DFT results

Formula, Case, Method, Remark, ⁷¹Ga quadrupolar coupling constant C_Q [MHz]
"InGaZnO4 (amorphous, low density, 4.75 g/cm³)", "Ga atom (bonded to 4 O; 2.72 Å from the defect) at an O vacancy (charge 0; the missing O was bonded to 1 In, 1 Ga and 1 Zn; nearest metals In at 1.5 Å, Zn at 1.7 Å, Ga at 2.7 Å, Zn at 2.9 Å and Zn at 3.5 Å)", LAK on r2SCAN geometries, such values missed their lab check; a learned potential made the glass; includes a lasting rearrangement of the glass, 26.4